Compound & Space group & Functional & Result \\
\hline
tetragonal Y$_5$Cu$_4$Ga & P4/mmm & r2SCAN & bulk modulus 74 GPa \\
hexagonal YMgIn & P-62m & r2SCAN & mean atoms-in-molecules (AIM) basin volume for Y 19.2 Å3; mean atoms-in-molecules (AIM) basin volume for Mg 8.7 Å3; mean atoms-in-molecules (AIM) basin volume for In 48.4 Å3 \\
triclinic Sr$_{12}$Co$_{10}$O$_{27}$ & P1 & r²SCAN+U shifted to the HSE06 gap & refractive index in the long-wavelength limit 2.08; electronic contribution to the dielectric constant 4.32; optical constant n at 589 nm 2.18; Δn (long-wavelength limit) 0.235; Δn at 589 nm 0.299; energy at which direct absorption first reaches 1 per micrometre 2.55 eV \\
RhInSn & I4/mmm & r2SCAN & L* (CIELAB colour) 74; a* value 1; CIE 1976 b* coordinate 3; chroma (C*$_{ab}$) 3 \\
rhombohedral Ca$_3$Ni$_6$SiB$_2$ & R-3m & r2SCAN & interband ε$_2$ at 3 eV 7.7; interband ε$_2$ at 5 eV 6.6 \\
tetragonal BaPd$_4$Ag$_2$ & I4/mmm & r2SCAN & ε$_1$ at 633 nm 0.81; ε$_2$ at 633 nm 14 \\
NpGeI6 & C2/m & r²SCAN+rVV10 shifted to the HSE06 gap & refractive index in the long-wavelength limit 2.48; electronic contribution to the dielectric constant 6.17; optical constant n at 589 nm 2.86; Δn (long-wavelength limit) 0.262; Δn at 589 nm 0.375; energy at which direct absorption first reaches 1 per micrometre 1.58 eV \\
Zn3AsIBr2 & Pm & r2SCAN & non-SOC r2SCAN band gap 1.90 eV \\